* protonolysis reaction SiHCl3(g) + (CH3)3CNH2(g) → SiHCl2NHC(CH3)3(g) + HCl(g): transition-state theory with Eckart tunneling on ωB97M-V//ωB97X-D3(BJ) (remark: this method missed its lab check on rates) high-pressure-limit log₁₀(reaction efficiency per collision) at 100 °C -10.3, high-pressure-limit log₁₀(reaction efficiency per collision) at 200 °C -9.5, high-pressure-limit log₁₀(reaction efficiency per collision) at 300 °C -8.9, high-pressure-limit log₁₀(reaction efficiency per collision) at 400 °C -8.5
* the gas-phase protolysis Pt(MeCp)(CH3)3 + HBr → Pt(MeCp)(CH3)2Br + CH4: transition-state theory with Eckart tunneling on ωB97M-V//ωB97X-D3(BJ) (remark: this method missed its lab check on rates) high-pressure-limit log₁₀(reaction efficiency per collision) at 100 °C -17.4, high-pressure-limit log₁₀(reaction efficiency per collision) at 200 °C -14.7, high-pressure-limit log₁₀(reaction efficiency per collision) at 300 °C -12.9, high-pressure-limit log₁₀(reaction efficiency per collision) at 400 °C -11.6
* the gas-phase ligand exchange Ni(CH2CHCH2)2 + SiCl(CH3)3 → Ni(CH2CHCH2)Cl + Si(CH2CHCH2)(CH3)3: transition-state theory with Eckart tunneling on ωB97M-V//ωB97X-D3(BJ) (remark: not checked against measurements) high-pressure-limit log₁₀(reaction efficiency per collision) at 100 °C -21.8, high-pressure-limit log₁₀(reaction efficiency per collision) at 200 °C -18.4, high-pressure-limit log₁₀(reaction efficiency per collision) at 300 °C -16.2, high-pressure-limit log₁₀(reaction efficiency per collision) at 400 °C -14.6
* gas-phase protolysis Pt(MeCp)(CH3)3 + CH3C(O)OH → Pt(CH3C(O)O)(MeCp)(CH3)2 + CH4: transition-state theory with Eckart tunneling on ωB97M-V//ωB97X-D3(BJ) (remark: this method missed its lab check on rates) high-pressure-limit log₁₀(reaction efficiency per collision) at 100 °C -23.0, high-pressure-limit log₁₀(reaction efficiency per collision) at 200 °C -19.6, high-pressure-limit log₁₀(reaction efficiency per collision) at 300 °C -17.3, high-pressure-limit log₁₀(reaction efficiency per collision) at 400 °C -15.6
* gas-phase protolysis TaH3Cp2 + CH3OH → TaH3(CH3O)Cp + CpH: transition-state theory with Eckart tunneling on ωB97M-V//ωB97X-D3(BJ) (remark: this method missed its lab check on rates) high-pressure-limit log₁₀(reaction efficiency per collision) at 100 °C -23.9, high-pressure-limit log₁₀(reaction efficiency per collision) at 200 °C -19.9, high-pressure-limit log₁₀(reaction efficiency per collision) at 300 °C -17.2, high-pressure-limit log₁₀(reaction efficiency per collision) at 400 °C -15.3
* protonolysis reaction Hf(CH3O)(NH2)3(g) + NH3(g) → Hf(NH2)4(g) + CH3OH(g): transition-state theory with Eckart tunneling on ωB97M-V//ωB97X-D3(BJ) (remark: this method missed its lab check on rates) high-pressure-limit log₁₀(reaction efficiency per collision) at 100 °C -10.4, high-pressure-limit log₁₀(reaction efficiency per collision) at 200 °C -8.8, high-pressure-limit log₁₀(reaction efficiency per collision) at 300 °C -8.0, high-pressure-limit log₁₀(reaction efficiency per collision) at 400 °C -7.4
* vapor-phase protolysis CrO2Cl2 + (CH3)3CNH2 -> CrO2((CH3)3CNH)Cl + HCl: transition-state theory with Eckart tunneling on ωB97M-V//ωB97X-D3(BJ) (remark: this method missed its lab check on rates) high-pressure-limit log₁₀(reaction efficiency per collision) at 100 °C -11.7, high-pressure-limit log₁₀(reaction efficiency per collision) at 200 °C -10.5, high-pressure-limit log₁₀(reaction efficiency per collision) at 300 °C -9.8, high-pressure-limit log₁₀(reaction efficiency per collision) at 400 °C -9.2
* the gas-phase protolysis BBr3 + HN(CH3)2 → BBr2N(CH3)2 + HBr: transition-state theory with Eckart tunneling on ωB97M-V//ωB97X-D3(BJ) (remark: this method missed its lab check on rates; overstated, as the saddle lies below the reactants) high-pressure-limit log₁₀(reaction efficiency per collision) at 100 °C -1.9, high-pressure-limit log₁₀(reaction efficiency per collision) at 200 °C -2.7, high-pressure-limit log₁₀(reaction efficiency per collision) at 300 °C -3.2, high-pressure-limit log₁₀(reaction efficiency per collision) at 400 °C -3.5